Cu2Al3 in P-3m1, free-standing 2.99 nm thick (0001) film, 30 atomic layers, both faces Al-terminated and cut 0.95 Å above the next Cu layer, 300 K, current along [11-20]
functional: RPBE on rescaled r²SCAN geometries
remark: not checked against measurements; run without spin, though it may be magnetic
ballistic conductance per width G/W at -0.2 eV relative to the Fermi level: 21.7 G₀/nm
ballistic conductance per width G/W at -0.1 eV relative to the Fermi level: 22.6 G₀/nm
ballistic conductance per width G/W at +0.1 eV relative to the Fermi level: 22.4 G₀/nm
ballistic conductance per width G/W at +0.2 eV relative to the Fermi level: 20.7 G₀/nm

amorphous InGaZnO_x (In/Ga/Zn molar ratio 1/4/1), O atom (bonded to 3 Ga; 3.66 Å from the defect) at interstitial H (charge +1; as a hydroxyl; nearest metals Ga at 2.4 Å, Zn at 2.5 Å, Ga at 3.1 Å, Ga at 3.2 Å and Ga at 3.3 Å)
functional: DFT (r2SCAN)
remark: such values missed their lab check; a learned potential made the glass; includes a lasting rearrangement of the glass
¹⁷O quadrupolar coupling constant C_Q: 5.63 MHz
asymmetry parameter η of the electric field gradient tensor: 0.47

(001) SnF4, reaction Sn(HCOO)* + F* + HCOOH(g) → Sn(HCOO)2* + HF(g) at a top Sn atom (originally bonded to 6 F), 1.65 nm² surface cell
functional: HSE06-D3(BJ)//r²SCAN+rVV10
remark: not checked against measurements
reaction energy for uptake of the ligand: 0.14 eV

amorphous InGaZnO_x (In/Ga/Zn molar ratio 3/2/1), O atom (neighbours Ga at 1.92 Å (which has 5 O), In at 2.09 Å (5 O), In at 2.16 Å (6 O), In at 2.47 Å (5 O); 3.69 Å from the defect) at an O vacancy (charge +2; the missing O was bonded to 2 In and 2 Ga; nearest metals In at 2.2 Å, Ga at 2.2 Å, Ga at 2.3 Å, In at 2.4 Å and In at 3.0 Å), 1 eV broadening, energies calibrated against the measured ZnO peak
functional: r²SCAN with a full core hole
remark: not checked against measurements; a learned potential made the glass; includes a lasting rearrangement of the glass
σ_peak (O K-edge absorption, 1st of 5 peaks): 0.64 Mb
O K-edge XAS peak cross-section (peak 2 of 5): 0.99 Mb
O K-edge XAS peak height (absolute cross section, 3rd of 5 peaks): 1.05 Mb
maximum cross-section of the 4th of 5 peaks in the O K-edge absorption spectrum: 0.32 Mb
maximum cross-section of the 5th of 5 peaks in the O K-edge absorption spectrum: 0.39 Mb

orthorhombic TiSi in Pnma, Zr on the Si site
functional: DFT (r2SCAN)
remark: not checked against measurements
Zr impurity formation energy, referenced to bulk Zr and bulk Si: 3.81 eV

monolayer WS2 capped with amorphous HfO2, Hf atom (bonded to 5 O at 1.97 to 2.11 Å; 3.2 Å from the defect's centre; 2.1 Å into the amorphous HfO2 from the interface) at an O dangling bond (backed by one Hf) (charge +1; 2.5 Å into the amorphous HfO2 from the interface) in a stack
functional: HSE06 ΔSCF on HSE06+D3(BJ) geometries
remark: atoms' shifts narrowly missed their lab check; one small model of the interface; atoms move off their sites; the frozen core made Hf's shifts 21% too large in test molecules
ΔBE(Hf 4f) vs. the interior mean of defect-free amorphous HfO2: -0.12 eV

tetragonal IrO2 in P42/mnm, vacancy-mediated Rh diffusion, Ir sublattice, paired with V_Ir, rich limits at the elemental references or the onset of spontaneous vacancy formation, other compounds not considered
functional: optB86b-vdW on r²SCAN geometries
remark: the same calculation in r2SCAN missed its lab check; diffusion in real samples may be far faster
activation energy of diffusion with equilibrium vacancies, Ir-rich: 7.44 eV
activation energy of diffusion with equilibrium vacancies, O-rich: 4.60 eV

Si2N2O, recoiling N atom, sinoite structure, axes c < b < a, bonded to 3 Si, 200-atom cell at 0 K, kicked about 3° off [001], 63° from pointing at a bonded neighbour, on a line that passes 0.2 Å from the N atom 4.8 Å ahead, one trajectory after a recoil of 61.6 eV
functional: HSE06 on r²SCAN geometries
remark: not checked against measurements
stored energy of the relaxed damage: 7.90 eV

HfZrO4 in Pc, F on O's site next to Sr on Hf's site, polar orthorhombic phase, Hf and Zr in alternate (001) planes, charge 0, spin 1/2, on the O site with 2 Hf and 1 Zr at a mean 2.11 Å, about C1 symmetry, nucleus: Zr with 7 O at 2.06 to 2.21 Å, 3.18 Å from the atom with the most spin
functional: r²SCAN on HSE06 geometries
remark: this charge is never the stable one; the defect's images may have set the spin's place; the isotropic part lacks core polarization; in a test radical the isotropic part was over 25% off the all-electron value
⁹¹Zr dipolar hyperfine term T (A∥ = a_iso + 2T): 0.35 MHz

amorphous oxide of Ga and Zn in the atomic ratio 1:1, O atom (bonded to 2 Ga and 1 Zn; 3.29 Å from the defect) at an O vacancy with one H 2.2 Å away (charge -1; as H on metal; the missing O was bonded to 1 Ga and 3 Zn; the metals nearest to the vacant site are Ga at 1.5 Å, Zn at 1.7 Å, Zn at 1.8 Å, Zn at 2.0 Å and Ga at 3.3 Å)
functional: HSE06 on r²SCAN geometries
remark: such values missed their lab check; a learned potential made the glass; metals trap two of the electrons
¹⁷O quadrupolar coupling constant C_Q: 5.58 MHz

amorphous In-Ga oxide (In:Ga = 1:2), In atom (bonded to 6 O; to 5 O without the defect; 3.65 Å from the defect) at an O vacancy holding one H (charge +1; as H on metal; the missing O was bonded to 1 In and 2 Ga; nearest metals Ga at 1.7 Å, In at 2.2 Å, Ga at 2.4 Å, In at 3.2 Å and Ga at 3.6 Å)
functional: LAK on r²SCAN geometries
remark: such values missed their lab check, which had only other elements; a learned potential made the glass
¹¹⁵In quadrupolar coupling constant C_Q: 239 MHz

an extra C atom in amorphous Ta50C25N25, mean over cells, no tunneling
functional: r²SCAN + harmonic transition-state theory
remark: not checked against measurements; a most stable site has a host atom moved to another place, and a lower one may have been missed; one hop may have a higher saddle; exchange with the host's own atoms wasn't searched, and may be easier; for H in metallic glasses such barriers are mostly above the measured ones; a learned potential made the glass; may be off by several orders of magnitude
log10 diffusivity (m²/s, 25 °C): -63.1
log10 diffusivity (m²/s, 100 °C): -51.8
log10 diffusivity (m²/s, 400 °C): -31.6

gas-phase ligand exchange MgCp2 + AlH3 → MgHCp + AlH2Cp
functional: r²SCAN-D4//ωB97X-D3(BJ)
remark: not checked against measurements
enthalpy of reaction at 298 K: 55.9 kJ mol⁻¹

α-quartz (SiO2) (0001) with 9.7 geminal silanols per nm² and 5.6 per nm² of added HF, one impact of a neutral 25 eV Ar atom, θi = 0°, aimed at a spot 0.1 Å from the highest-lying Si atom, trajectory line 0.63 Å from O lying 3.1 Å above the top and 0.63 Å from H lying 2.6 Å above the top, T = 0 K, depth counted down from the host's highest atom, negative above it
functional: r²SCAN molecular dynamics
remark: one trajectory, not a mean
depth of the incident particle at 53.3 fs: -2.70 Å
depth of the incident particle at 121.3 fs: -1.23 Å
depth of the incident particle at 207.9 fs: -2.09 Å
depth of the incident particle at 294.7 fs: -3.31 Å
depth of the incident particle at 412 fs: -4.82 Å

extra hydrogen atom in an interstitial position near the boundary between HfO2 (amorphous) and WSe2 (monolayer), 0.3 Å into monolayer WSe2 from interface 2, bonded to 1 O in charge state +1 and to 1 Se in charge state -1
functional: HSE06+D3(BJ)
remark: one site in one model
total spin magnetisation in charge state -1: 0.00 μB
closest-neighbor bond length of the H atom, to Se, charge state -1: 1.578 Å
q_IAO(H), charge state -1: -0.09 e

MgO, N on the O site paired with N on the O site, charge +2, S = 1, approximately D2h symmetry
functional: r²SCAN on HSE06 geometries
total magnesium spin population: 0.18 electrons
total nitrogen spin population: 1.68 electrons
total oxygen spin population: 0.13 electrons

Ta in Im-3m, P trapped at a vacancy, vacancies in equilibrium, under 1 bar each of PH3 and H2, if no compound forms
functional: r²SCAN+rVV10 on rescaled r²SCAN geometries
remark: not checked against measurements; beyond the dilute limit, so only a formal value
base-10 logarithm of the solid solubility of phosphorus at 100 °C in atoms per matrix atom: 13.3
base-10 logarithm of the solid solubility of phosphorus at 400 °C in atoms per matrix atom: 8.1
base-10 logarithm of the solid solubility of phosphorus at 800 °C in atoms per matrix atom: 5.9

a free-standing (100) film of 6 cation layers cut from polar orthorhombic (Pca21) HfO2, polar axis c, 1×2 cell, bare, doped with 2 Sm for Hf and 1 O vacancy per 51 Å² cell, dopants in the outermost cation layer
functional: PBEsol on r²SCAN+rVV10 geometries
remark: not checked against measurements; the doped film is only metastable
Sm doping energy relative to bixbyite Sm2O3 as reactant and monoclinic HfO2 as product: -0.075 eV per Sm
dopant-induced shift in the vacuum-level step ΔE_vac (dopant side minus far side): -1.39 eV

gaseous TaCl3(OiPr)2⁻, doublet, anion of: trichlorodiisopropoxotantalum
functional: ωB97X-D3(BJ)
max. Hirshfeld spin on any one Cl atom: 0.07
Hirshfeld spin population on each isopropoxo ligand: 0.01

Si dangling bond (backed by two Si and one O) with added O near the interface of HfO2 on Si(001), d = 0.6 Å into Si, interface 2: lower Si(001)/HfO2
functional: HISS
remark: one site in one model; the site was built around H, so may be tight; a lower structure may be missing; the passivant also bonds to other atoms; not checked against measurements
passivation energy relative to O2 molecules (negative if exothermic) with the Fermi level at Si midgap: -4.52 eV
passivation energy ΔE_pass with H2O as precursor and H2 as by-product (negative = exothermic), EF at midgap of Si: -1.76 eV

GaAs, Si on the Ga site paired with interstitial H, charge +1, spin 1/2, about C3v symmetry, nucleus: As with 1 H at 1.86 Å and 3 Ga at 2.43 Å, with the most spin
functional: hybrid DFT (HSE06)
remark: this charge is never the stable one; the isotropic part lacks core polarization; in a test radical the isotropic part was over 25% off the all-electron value
⁷⁵As hyperfine principal component A1 (ordered by increasing magnitude): -32.9 MHz
principal HFCC A(⁷⁵As), intermediate in magnitude: -32.9 MHz
⁷⁵As hyperfine principal component Azz (largest in magnitude): 545 MHz

Si–O bond cleavage in Si(OH)3-OSiH3 (a cluster model of SiO2) by H3PO4 in aqueous solution, 1 M etchant, 6 more waters treated explicitly, associative channel
functional: ωB97M-V/C-PCM//B3LYP-D4
remark: this method missed its lab check
Gibbs free energy of the reactant complex relative to the separated reactants at 25 °C: 19.8 kJ mol⁻¹
free energy of the Si–O bond-forming transition state TS1 relative to the isolated reactants at 25 °C: 66.5 kJ mol⁻¹
relative free energy ΔG of the adduct IM1 at 25 °C (separated reactants taken as zero): 61.0 kJ mol⁻¹
G(TS3, Si-O breaking) − ΣG(isolated reactants) at 25 °C: 72.8 kJ mol⁻¹
Gibbs free energy change from the separated reactants to the product complex at 25 °C: 48.3 kJ mol⁻¹

sapphire (Al2O3), Cl on the O site paired with Zn on the Al site, ground-state structure at each charge state q
functional: DFT (r2SCAN)
remark: not checked against measurements
V_rel (q = +1, EF = VBM): 17.0 Å3
relaxation volume of the defect with charge +1, electron chemical potential at the CBM: 24.9 Å3

(001)-oriented polar orthorhombic Hf0.5Zr0.5O2 (space group Pca2_1) between short-circuited (110)-oriented molybdenum electrodes, 8 cation planes thick, ordered alloy, bcc Mo strained to fit the film, single domain, polarization counted from cubic fluorite, with Si in place of all the outermost cations at its top interface, polarized toward the top interface
functional: LDA on r²SCAN+rVV10 geometries
remark: not checked against measurements; an interface reacted
normal component of the electric field within the film (negative if directed against the polarisation): -2.9 MV/cm